crystal, system, theory, remark, result
"the aqueous cleavage of the Si-C bond of SiF3-C2H5 (a cluster model of a low-k film, as made or after a plasma) by HF", "3 further explicit waters, etchant at 1 mol/L, associative path", DLPNO-CCSD(T)/CBS//B3LYP-D4 plus ωB97M-V/SMD solvation, this method missed its lab check, Gibbs free energy barrier at 25 °C (largest rise from the reactants or any preceding minimum) 145.7 kJ mol⁻¹; log10 of the per-bond transition state theory rate in s⁻¹ at 25 °C in 1 M etchant -12.7
the aqueous cleavage of the Zr-O bond of ZrF3-OZr(OH)3 (a cluster model of ZrO2) by H3PO4, "3 further explicit waters, etchant at 1 mol/L, an alternative to the lowest path found, a path on which the metal first binds the new group", ωB97M-V/SMD//B3LYP-D4, "this method missed its lab check; the metal has fewer neighbors than in many solids, so may react far more easily than its film; the metal may hold too few waters; ωB97M-V's barriers on metals are below measured ones; forms with a further bridge, which can be much lower, were left out", Gibbs free energy barrier at 25 °C (largest rise from the reactants or any preceding minimum) 46.6 kJ mol⁻¹